* LiInSSe in I2$_{1}$2$_{1}$2$_{1}$, orthorhombic, +3% axial strain in the [100] direction: r2SCAN+D3(BJ) lowest zone-centre optic mode frequency (negative when imaginary) 76.52 cm^-1, mean clamped-ion dielectric constant 5.003, mean long-wavelength refractive index 2.237